Crystal & Space group & Method & Remark & Lowest optical phonon frequency at Γ (imaginary shown as negative) [cm⁻¹] \\
\hline
Fe$_3$Ti$_2$Zr & P4/mmm, no. 123 & DFT (PBEsol) & - & 98.08 \\
S$_4$Se$_2$Sn$_3$ & C2/m, no. 12 & SevenNet-l3i5+D3(BJ) (machine-learned potential) & - & 51.66 \\
Cd2HgS2Se & Imm2 & DFT (PBEsol) & - & 27.25 \\
CsF$_6$HgLi & P312, no. 149 & r2SCAN meta-GGA & - & -165.5 \\
NaSSeY & R3m, no. 160 & DFT (PBEsol) & - & 123.8 \\
ScMnGe & P4/nmm & DFT (PBEsol) & - & 126.5 \\
BaMnO$_6$Pt & P312, no. 149 & DFT (PBEsol) & - & 86.80 \\
AlFe$_6$Si$_5$ & Immm, no. 71 & PET-OMat-S (machine-learned potential) & - & 179.1 \\
ordered Cd$_{0.8}$Zn$_{0.2}$S & Imm2, no. 44 & DFT (PBEsol) & - & 40.14 \\
CoNi$_3$Pd$_3$ & R3m, no. 160 & MACE-MPA-0 (machine-learned potential) & - & 51.82 \\
NSc$_3$Zn & R-3c, no. 167 & DFT (PBEsol) & - & 40.58 \\
AgMgSc$_4$ & P4/mmm, no. 123 & DFT (PBEsol) & - & 88.07 \\
AgAl$_3$Ni$_2$ & P3m1, no. 156 & PET-OMat-S (machine-learned potential) & - & 61.62 \\
Mo$_3$TaTi$_2$ & P3m1, no. 156 & DFT (PBEsol) & - & 136.8 \\
IrTaZn$_2$ & F-43m, no. 216 & PET-MAD-S 1.6+D3(BJ) (machine-learned potential) & - & 123.2 \\
CrRh$_4$Ti$_5$ & P4/mmm, no. 123 & DFT (PBEsol) & - & 42.08 \\
MoRu$_2$Si$_3$Zr$_3$ & Amm2, no. 38 & MACE-MPA-0 (machine-learned potential) & - & 108.7 \\
Mo$_3$Nb$_2$W$_4$ & P-3m1, no. 164 & PET-OMAD-S (machine-learned potential) & - & 102.8 \\
Ta2WCo9 & P-3m1 & PET-OMat-S (machine-learned potential) & - & 97.17 \\
LaSc2Al2 & P4/mbm & DFT (PBEsol) & - & 48.22 \\
I$_6$Li$_2$Se & R-3, no. 148 & rVV10 & - & 50.48 \\
Fe5Ge & P-3m1 & r2SCAN meta-GGA & doubtful & 130.9 \\
Ag$_2$Au$_2$Mg$_3$ & R-3m, no. 166 & DFT (PBEsol) & - & 51.64 \\
Ag2GeS2Se & Cmc21 & DFT (PBEsol) & - & 27.68 \\